{"formula": "ScNbB4", "sg": "P6/mmm", "xc": "PET-OMAD-S (machine-learned potential)", "Hill-averaged shear modulus G_H [GPa]": 203.3, "polycrystalline Young's modulus (Hill) [GPa]": 463.7, "elastic stiffness constant C11 [GPa]": 531.2, "elastic stiffness constant C12 [GPa]": 58.85, "elastic stiffness constant C13 [GPa]": 110.0, "elastic stiffness constant C33 [GPa]": 337.8}
{"formula": "Sn", "sg": "P63/mmc", "xc": "PET-OMAD-S (machine-learned potential)", "Hill-averaged shear modulus G_H [GPa]": 17.32, "polycrystalline Young's modulus (Hill) [GPa]": 45.61, "elastic stiffness constant C11 [GPa]": 65.72, "elastic stiffness constant C12 [GPa]": 31.08, "elastic stiffness constant C13 [GPa]": 27.05, "elastic stiffness constant C33 [GPa]": 70.61, "experiment": "Sn (I41/amd): Young's modulus = 55 GPa (polycrystal, rolled); Sn (tetragonal, I41/amd): shear modulus = 18.4 GPa"}
{"formula": "magnesium tin nitride (MgSnN2)", "sg": "#156", "xc": "PET-OMAD-S (machine-learned potential)", "Hill-averaged shear modulus G_H [GPa]": 59.60, "polycrystalline Young's modulus (Hill) [GPa]": 153.7, "elastic stiffness constant C11 [GPa]": 221.5, "elastic stiffness constant C12 [GPa]": 96.21, "elastic stiffness constant C13 [GPa]": 65.22, "elastic stiffness constant C33 [GPa]": 203.7}
{"formula": "MnNiP2", "sg": "#164", "xc": "PET-OMat-S (machine-learned potential)", "Hill-averaged shear modulus G_H [GPa]": 75.54, "polycrystalline Young's modulus (Hill) [GPa]": 193.7, "elastic stiffness constant C11 [GPa]": 244.5, "elastic stiffness constant C12 [GPa]": 170.3, "elastic stiffness constant C13 [GPa]": 53.34, "elastic stiffness constant C33 [GPa]": 294.5}